formula, case, method, remark, result
neutral Ge atom interacting with a neutral Ta atom in vacuum, most stable electronic state found within the spin-unrestricted approach, scalar-relativistic MP2, unlike r2SCAN's, net number of unpaired electrons at 1.6 Å 1; net number of unpaired electrons at 1.8 Å 1; net number of unpaired electrons at 2 Å 1; net number of unpaired electrons at 2.2 Å 1
neutral Tc atom interacting with a neutral Tl atom in vacuum, most stable electronic state found within the spin-unrestricted approach, scalar-relativistic r²SCAN, "spin-contaminated, so the true ground state's may differ", net number of unpaired electrons at 2.2 Å 4; net number of unpaired electrons at 2.4 Å 4
neutral Sr atom interacting with a neutral Xe atom in vacuum, most stable electronic state found within the spin-unrestricted approach, scalar-relativistic r²SCAN, -, net number of unpaired electrons at 2.8 Å 0.00; net number of unpaired electrons at 3 Å 0.00; net number of unpaired electrons at 3.25 Å 0.00; net number of unpaired electrons at 3.5 Å 0.00; net number of unpaired electrons at 3.75 Å 0.00; net number of unpaired electrons at 4 Å 0.00
neutral C atom interacting with a neutral Cs atom in vacuum, most stable electronic state found within the spin-unrestricted approach, scalar-relativistic Hartree-Fock, unlike r2SCAN's, net number of unpaired electrons at 1.8 Å 3